DFT results

Compound  System  Functional  Remark  Standard reduction potential vs SHE [V]
aqueous half-reaction [RuO2F(OH)2]⁻ + H2O + 2 H⁺ + 2 e⁻ ⇌ [RuF(OH)4(H2O)]⁻  -  PBE0-D3(BJ)/SMD//B3LYP-D4 with no outer waters  the same calculation in ωB97M-V/SMD missed its lab check; the method's mean absolute error on like measurements is 0.38 V; a closed shell was kept, though an open one is lower  0.98
aqueous half-reaction [Co(OH)4(H2O)2]⁻ + e⁻ ⇌ [Co(OH)4]²⁻ + 2 H2O  -  r²SCAN-D4/SMD//B3LYP-D4 with no outer waters and a literature proton hydration energy  the same calculation in ωB97M-V/SMD missed its lab check; the method's mean absolute error on like measurements is 0.26 V  -0.10
aqueous half-reaction [RuO(OH)4] + H2O + 2 H⁺ + 2 e⁻ ⇌ [Ru(OH)4(H2O)2]  -  PBE0-D3(BJ)/SMD//B3LYP-D4 with 12 explicit outer waters  the method's mean absolute error on like measurements is 0.19 V; a structure keeps a stray imaginary mode  1.23
aqueous half-reaction [RuO3(OH)(H2O)] + H⁺ + e⁻ ⇌ [RuO(OH)4]  -  PBE0-D3(BJ)/SMD//B3LYP-D4 with no outer waters  the same calculation in ωB97M-V/SMD missed its lab check; the method's mean absolute error on like measurements is 0.38 V  1.74
half-reaction [SnF3(OH)2(H2O)]⁻(aq) + 2 H⁺(aq) + 2 e⁻ → [SnF3]⁻(aq) + 3 H2O  -  r²SCAN-D4/SMD//B3LYP-D4 with 12 explicit outer waters  the method's mean absolute error on like measurements is 0.30 V  0.09
aqueous half-reaction [PtCl(OH)3(H2O)2] + 2 H⁺ + 2 e⁻ ⇌ [PtCl(OH)(H2O)2] + 2 H2O  -  ωB97M-V/SMD//B3LYP-D4 with no outer waters  this method missed its lab check; the method's mean absolute error on like measurements is 0.49 V  1.15
aqueous half-reaction [MnCl(H2O)5]²⁺ + e⁻ ⇌ [MnCl(H2O)5]⁺  -  PBE0-D3(BJ)/SMD//B3LYP-D4 with no outer waters and a literature proton hydration energy  the same calculation in ωB97M-V/SMD missed its lab check; the method's mean absolute error on like measurements is 0.38 V  1.89
aqueous half-reaction [Cr(OH)(H2O)5]²⁺ + H⁺ + e⁻ ⇌ [Cr(H2O)6]²⁺  -  PBE0-D3(BJ)/SMD//B3LYP-D4 with 12 explicit outer waters  the method's mean absolute error on like measurements is 0.19 V  -0.28
aqueous half-reaction [Co(H3SiO4)(H2O)5]²⁺ + e⁻ ⇌ [Co(H3SiO4)(H2O)5]⁺  ligand, in any protonation state: silicate  LC-ωPBE-D3(BJ)/SMD//B3LYP-D4 with no outer waters and a literature proton hydration energy  the same calculation in ωB97M-V/SMD missed its lab check; the method's mean absolute error on like measurements is 0.44 V  2.07
aqueous half-reaction [MoF(OH)4(H2O)]⁻ + H⁺ + e⁻ ⇌ [MoF(OH)3(H2O)2]⁻  -  r²SCAN-D4/SMD//B3LYP-D4 with no outer waters  the same calculation in ωB97M-V/SMD missed its lab check; the method's mean absolute error on like measurements is 0.26 V  -0.89
the aqueous half-reaction [Cu(C6H5N3)(H2O)5]²⁺ + e⁻ ⇌ [Cu(C6H5N3)(H2O)2]⁺ + 3 H2O  ligand, in any protonation state: benzotriazole  ωB97M-V/C-PCM//B3LYP-D4 with no outer waters and a literature proton hydration energy  the same calculation in ωB97M-V/SMD missed its lab check; a structure keeps a stray imaginary mode  1.03
aqueous half-reaction [CeF(H2O)7]³⁺ + e⁻ ⇌ [CeF(H2O)7]²⁺  -  ωB97M-V/C-PCM//B3LYP-D4 with no outer waters and a literature proton hydration energy  the same calculation in ωB97M-V/SMD missed its lab check  2.91
aqueous half-reaction [VOCl(OH)(H2O)2] + H2O + H⁺ + e⁻ ⇌ [VCl(OH)2(H2O)3]  -  PBE0-D3(BJ)/SMD//B3LYP-D4 with no outer waters  the same calculation in ωB97M-V/SMD missed its lab check; the method's mean absolute error on like measurements is 0.38 V  0.34
aqueous half-reaction [Co(C5H7O2)(H2O)4]²⁺ + e⁻ ⇌ [Co(C5H7O2)(H2O)4]⁺  ligand, in any protonation state: acetylacetonate  r²SCAN-D4/SMD//B3LYP-D4 with no outer waters and a literature proton hydration energy  the same calculation in ωB97M-V/SMD missed its lab check; the method's mean absolute error on like measurements is 0.26 V; a ligand is largely a radical, so the oxidation state is only formal  1.36
the aqueous half-reaction [MoOCl(OH)3(H2O)]⁻ + e⁻ ⇌ [MoCl(OH)5]²⁻  -  ωB97M-V/SMD//B3LYP-D4 with no outer waters and a literature proton hydration energy  this method missed its lab check; the method's mean absolute error on like measurements is 0.49 V  -0.95
aqueous half-reaction [Ce(SO4)2(H2O)5] + H2O + e⁻ ⇌ [Ce(SO4)2(H2O)6]⁻  ligand, in any protonation state: sulfate  r²SCAN-D4/SMD//B3LYP-D4 with no outer waters and a literature proton hydration energy  the same calculation in ωB97M-V/SMD missed its lab check; the method's mean absolute error on like measurements is 0.26 V; Ce's f orbital was held fixed, which can move it by several kJ/mol  0.62